When tetragonal CaMgF4 (calcium magnesium fluoride) (space group P4/mmm, No. 123) is calculated with PBEsol (remark: doubtful: the cell and its end members may not have kept one structure), the ΔH_mix relative to CaF2 (Fm-3m) and MgF2 (Fm-3m) is 41.23 meV per atom.
When cubic CaMg3F8 (calcium magnesium fluoride) (space group Pm-3m, No. 221) is calculated with PBE (remark: doubtful: the cell and its end members may not have kept one structure), the ΔH_mix relative to CaF2 (Fm-3m) and MgF2 (Fm-3m) is 39.08 meV per atom.